Computed values

one-shot HSE06 on r2SCAN+rVV10 orbitals and geometries run on a free-standing (101) film of 6 cation layers cut from tetragonal (P42/nmc) HfO2, indexed on a 3.6 × 3.6 × 5.2 Å cell, bare, doped with 1 La for Hf and 1 interstitial H per 45 Å² cell, dopants in the second cation layer (remark: the same calculation in r2SCAN+rVV10 missed its lab check; the doped film is only metastable; the doped film is only metastable with the dopants in the middle) finished: segregation energy E_seg relative to the centre of the film (negative if favourable) = -0.957 eV per La